Compound & System & Method & Remark & Result \\
\hline
thermal MoO2Cl2/SiH4 ALD of MoSi2 on tetragonal MoSi2(110) with Mo/Si termination & doses: 10 Pa for 2 s then 100 Pa for 10 s, with 5 s purges & a mean-field microkinetic model on RPBE//rev-vdW-DF2 (worse than guessing on published processes) & this model missed its lab check; some by-products' volatility is assumed; no growth of MoSi2, with solid SiO2 favoured; that may be false, as this functional puts deposition too far uphill; not yet steady & net per-cycle Mo growth at 200 °C 0.014 atoms/nm²; net per-cycle Si growth at 200 °C 0.029 atoms/nm² \\
thermal ALD of Mo5Si3 on Si-terminated Mo5Si3(110) from MoO2Br2, then Si3H8 & doses: 10 Pa for 2 s then 100 Pa for 10 s, with 5 s purges & a mean-field microkinetic model on RPBE//rev-vdW-DF2 (worse than guessing on published processes) & this model missed its lab check; some by-products' volatility is assumed; saturation is unsure, as dense layers rebuild the surface; no growth of Mo5Si3, with solid SiO2 favoured; that may be false, as this functional puts deposition too far uphill & net per-cycle Mo growth at 100 °C 0.0093 atoms/nm²; net per-cycle Si growth at 100 °C 0.019 atoms/nm²; net per-cycle Mo growth at 200 °C 0.00 atoms/nm²; net per-cycle Si growth at 200 °C 0.00 atoms/nm²; net per-cycle Mo growth at 300 °C 0.00 atoms/nm²; net per-cycle Si growth at 300 °C 0.00 atoms/nm² \\
two-step (AB) thermal ALD of Mo on single-crystal Mo(111), A = MoO2I2, B = H2O & doses: 10 Pa for 2 s then 100 Pa for 10 s, with 5 s purges & a mean-field microkinetic model on RPBE//rev-vdW-DF2 (worse than guessing on published processes) & this model missed its lab check; a real surface may go on oxidising; saturation is unsure, as dense layers rebuild the surface; etching; that may be false, as this functional puts deposition too far uphill; etching may be this functional's error & net per-cycle Mo growth at 400 °C -3.5 atoms/nm² \\